formula, system, theory, remark, "O 1s binding energy shift in the initial-state approximation, relative to the O mean in the pristine film [eV]", "O 1s BE shift (initial state only, same atom, defective minus pristine) [eV]"
amorphous InGaZnO4 (cooled at 3 K/ps), "O atom (bonded to 4 In; to 4 In and 1 Zn without the defect; 3.54 Å from the defect) at interstitial H (charge -1; as a hydroxyl; nearest metals Ga at 2.3 Å, Ga at 2.5 Å, In at 2.7 Å, In at 2.9 Å and Ga at 2.9 Å)", r²SCAN, "not checked against measurements; a learned potential made the glass; it may ionize in a larger cell; metals trap two of the electrons, and in HSE06 such forms are almost never as stable as charge +1; includes a lasting rearrangement of the glass; without the cell's charged background, about 0.2 eV higher per unit of positive charge; with the core hole its sign may differ", -0.01, -0.04